| formula | symmetry | case | method | remark | isotropic part of the surface stress tensor (positive for tension) [N/m] |
|---|---|---|---|---|---|
| CaGaN | P4/nmm | (100)-oriented surface, outermost layer half a plane of CaGaN, subsurface CaGaN | r2SCAN | - | 0.2 |
| CaCo2Ge2 | I4/mmm | (101) surface, ending in half a plane of Ca over Co | r2SCAN | - | -0.4 |
| La2Bi | I4/mmm | (110)-oriented surface, outermost layer half a plane of La, subsurface LaBi | r2SCAN+rVV10 | - | 0.7 |
| Mg2Rh5GeB2 | P4/mbm | (110) surface, ending in half a plane of Ge over MgRh2 | r2SCAN | - | 1.7 |
| Nb6InSb | Pm-3 | (110)-oriented surface, outermost layer half a plane of InSb, subsurface 2 Nb | r2SCAN | - | 2.9 |
| PrHo3S6 | P21/m | (001)-oriented surface, outermost layer S, subsurface HoS | r2SCAN | 4f levels left out | 0.7 |
| MgZn3 | R-3m | (10-11) surface, ending in half a plane of Mg over Zn | r2SCAN | - | 1.9 |
| FeAl6 | Cmcm | (110) surface, ending in Al over 2 Al | r2SCAN | - | 2.4 |
| φ-AgIn2 | I4/mcm | (110) surface, ending in half a plane of In over In | r2SCAN | - | 0.5 |
| Zr6CN | P-31c | (0001)-oriented surface, outermost layer half a plane of N, subsurface 3 Zr | r2SCAN | - | 1.2 |
| SrAu3Ge | P4/nmm | (201)-oriented surface, outermost layer Ge, subsurface Au | r2SCAN | - | 0.6 |
| Tl2Fe3S4 | Ibam | (110)-oriented surface, outermost layer Fe, subsurface 2 S, Tl and Fe | r2SCAN | - | -0.4 |
| Y2Cr2C3 | C2/m | (001)-oriented surface, outermost layer Y, subsurface C | r2SCAN | - | 1.1 |
| BaMg4Ge3 | P4/mmm | (001)-oriented surface, outermost layer half a plane of Ba, subsurface Ge | r2SCAN | - | 1.1 |
| Y6PtS5 | C2/m | (131)-oriented surface, outermost layer Y6PtS5, subsurface Y6PtS5 | r2SCAN | - | 1.7 |
| MnSiO3 | P21/c | (010) surface, ending in MnO2 over Mn | r2SCAN+U | - | 1.5 |
| Sr3Bi2O | Cmcm | (021)-oriented surface, outermost layer O, subsurface Sr | r2SCAN+rVV10 | - | 0.5 |
| CsLa2CuSe4 | Cmcm | (100)-oriented surface, outermost layer CsLa2CuSe4, subsurface CsLa2CuSe4 | r2SCAN+rVV10 | - | 0.2 |
| CsAgF3 | I4/mcm | (101)-oriented surface, outermost layer half a plane of CsF, subsurface F | r2SCAN | - | 0.0 |
| RbSb2 | C2/m | (20-1)-oriented surface, outermost layer Rb, subsurface Sb | r2SCAN+rVV10 | - | 0.2 |
| NiTiO3 | R3c | (11-20)-oriented surface, outermost layer O, subsurface O and O | r2SCAN+U | - | 4.1 |
| Fe5Ga | Cmmm | (001)-oriented surface, outermost layer half a plane of Fe, subsurface Fe2Ga | r2SCAN | - | 1.9 |
| CeB2C | R-3m | (10-11) surface, ending in half a plane of B2C over Ce | r2SCAN | - | 0.3 |
| C11H18CdO10 | P-1 | (101)-oriented surface, outermost layer H (out of H3O), subsurface H2O (out of H3O) and O | r2SCAN+rVV10 | - | 0.0 |
| PdTe2 | P-3m1 | (01-11)-oriented surface, outermost layer Te, subsurface Pd | r2SCAN+rVV10 | - | -0.6 |
| MgCu4In | F-43m | (100)-oriented surface, outermost layer half a plane of Mg, subsurface 2 Cu | r2SCAN | - | 0.6 |
| K3Os(SO2)(CN)4·H2O | P-1 | (001) surface, ending in H (out of NH) over H, O, 2 K, 2 N, O, 2 C, N (out of NH) and S | r2SCAN+rVV10 | - | -0.2 |
| SrTiO3 | P4mm | (110)-oriented surface, outermost layer half a plane of O, subsurface SrTiO | r2SCAN | - | 0.1 |
| Sr2Pt2In | C2/c | (11-1)-oriented surface, outermost layer In, subsurface Sr | r2SCAN | - | 0.9 |
| 1T-CoTe2 | - | (01-13)-oriented surface, outermost layer Te, subsurface Co | r2SCAN+rVV10 | - | 0.7 |
| Ca2LaRh | Cmcm | (001)-oriented surface, outermost layer Ca, subsurface LaRh | r2SCAN | - | 0.7 |
| Bi2Si3O9 | P63/m | (0001)-oriented surface, outermost layer Bi, subsurface 3 O | r2SCAN | - | -0.8 |